Calculated properties

At the r²SCAN on HSE06 geometries level, a Fe-for-Ga substitution adjacent to Li in an interstitial position in β-gallium oxide (charge +1, spin 5/2, on the Ga site with 6 O at a mean 2.00 Å, about C1 symmetry) shows a summed spin population Σρ(Fe) of 4.21 electrons, a summed spin population Σρ(Ga) of 0.04 electrons, a summed spin population Σρ(Li) of 0.01 electrons and a summed spin population Σρ(O) of 0.75 electrons.